Simulation summary

| crystal | symmetry | case | theory | result |
|---|---|---|---|---|
| MgNaAsO<sub>4</sub> | I-4 | at a pressure of 20 GPa | r2SCAN | lowest optical phonon at the zone centre (negative if imaginary) 206.6 cm⁻¹; mean electronic relative permittivity 2.707; long-wavelength refractive index (mean over directions) 1.645; birefringence (extraordinary less ordinary index) -0.063 |
| FeV<sub>3</sub> | Pm-3n | -2.25% equibiaxial strain in (001) | r2SCAN | lowest optical phonon at the zone centre (negative if imaginary) 181.3 cm⁻¹ |
| GaAu<sub>2</sub>Zr | I4/mmm | - | PET-OMAD-S (machine-learned potential) | lowest optical phonon at the zone centre (negative if imaginary) 87.51 cm⁻¹ |
| Au<sub>2</sub>NiSr | R3m | - | HSE06 | lowest optical phonon at the zone centre (negative if imaginary) 59.03 cm⁻¹ |
| In<sub>2</sub>AlGa<sub>2</sub>Sb<sub>5</sub> | R3m | - | r2SCAN | lowest optical phonon at the zone centre (negative if imaginary) 29.46 cm⁻¹ |
| AgTiZr | I4mm | ε_[100] = -2%, uniaxial | EAM (force field) | lowest optical phonon at the zone centre (negative if imaginary) 103.5 cm⁻¹ |
| Al<sub>4</sub>PdNiRu<sub>4</sub> | Amm2 | ε_[001] = -1%, uniaxial | r2SCAN | lowest optical phonon at the zone centre (negative if imaginary) -43.47 cm⁻¹ |
| W<sub>4</sub>C<sub>2</sub>SiGe | P-6m2 | - | HSE06 | lowest optical phonon at the zone centre (negative if imaginary) 59.64 cm⁻¹ |